Task: estimate the PBEsol on HSE06 geometries result for Sc on Hf's site in HfZrO4 [Pc] (polar orthorhombic phase, Hf and Zr in alternate (001) planes, charge 0, spin 1/2, about C1 symmetry, nucleus: O with 2 Hf at 2.03 to 2.22 Å and 1 Zr at 2.16 Å, 2.58 Å from the atom with the most spin) (remark: a lower, rearranged state exists).
Answer: ¹⁷O Fermi contact term -9.32 MHz, ¹⁷O anisotropic hfi parameter (A∥ − a)/2 -19.9 MHz, quadrupolar coupling constant χ of oxygen-17 1.79 MHz and spin-up minus spin-down electron count in the atom's Voronoi cell 0.127 electrons